Formula; System; Method; Remark; Harmonic frequency [cm⁻¹]
OH-terminated α-cristobalite SiO₂(101) with 4.9 single Si-OH groups per nm²; "band of the wag of CH2 bonded to two C (mixed with the bend of CH bonded to two C and Ir; C-C stretch of CH2 bonded to two C; the higher in wavenumber of 2 such; one mode per cell) at the reacting site after the step O-H* + Ir(MeCp)(chd) → O-Ir(chd)* + MeCpH (chd = 1,3-cyclohexadiene), cell covering 1.6 square nanometres"; rev-vdW-DF2; "such values missed their lab check in r2SCAN+rVV10; the product may have lower forms"; 1316